With HSE12s, we obtain for a (11-20) surface slab of Pd2AsTe (≈8 Å thick, Te → Se substitution at the outermost Te sites) a work function φ of 5.2 eV.
Calculations on a (0 1 0) slab of Pd5Au2Zn2 [C2/m] (7.9 Å thick film) with DFT-PBEsol yield a work function φ of 5.0 eV.
With DFT-PBEsol, we obtain for a (1 0 0) slab of CsCu5Se3 [Pmma] (19.8 Å thick film) a work function φ of 4.2 eV.
With DFT-PBEsol, we obtain for a (1 0 0) slab of Nb4Pt [C2/m] (13.2 Å thick film) a work function φ of 3.7 eV.
With DFT (LDA), we obtain for a sheet of TaW2S6 [Cm] (1 layer) a work function φ of 6.0 eV.
With GAM, we obtain for the (11-20) surface of In2TeSe [R-3m] (8.5 Å film) a work function φ of 4.3 eV.
With HISS, we obtain for the (100) surface of Y4CoAg [C2/c] (8.1 Å film) (remark: doubtful: the cells may differ in a second way, such as a distortion that only some of them made, so their differences needn't come from the stated change) a work function φ of 3.2 eV.
Calculations on a (11-20) slab of Co3Cu2Al2 [R3m] (5.2 Å thick film) with DFT-PBEsol yield a work function φ of 4.4 eV.
Calculations on a (100) surface slab of LaAg4Al2 (thickness t ≈ 10 Å (ordered-cell indices), Au substitution at the outermost Ag sites) with DFT-r2SCAN yield a work function φ of 4.2 eV.
Calculations on a (0 0 1) slab of SrCuO4 [P-1] (18.4 Å thick film) with DFT-HSE06 (remark: doubtful) yield a work function φ of 5.3 eV.
Calculations on a (11-20) slab of Pt2Zn4AlSi [P-6m2] (6.3 Å thick film) with EV93 yield a work function φ of 4.2 eV.
Calculations on the (001) surface of La5RuTe4 [I4/m] (9.6 Å film) with DFT-r2SCAN yield a work function φ of 3.2 eV.
Calculations on a (10-10) slab of Ca3PtAl3Sn2 [P-62m] (18.8 Å thick film) with r2SCAN+SOC yield a work function φ of 3.3 eV.
With DFT-HSE06, we obtain for the (001) surface of VCr3 [Cmcm] (8.1 Å film) a work function φ of 4.9 eV.
With DFT (LDA), we obtain for the (11-20) surface of Zr3TiAs4 [P3m1] (5.6 Å film) a work function φ of 4.4 eV.
With DFT-PBEsol, we obtain for a (110) film of CoPt5 (about 8 Å thick ({100} on the underlying cubic axes), with Ni for the outermost Co) a work function φ of 5.6 eV.